With GGA-PBEsol, we obtain for a neutral Mg vacancy in MgPtAs (F-43m) (48-atom cell) a near-Fermi-level density of states (DOS, window half-width ≈ 0.4 eV) of 0.409 states/eV per atom.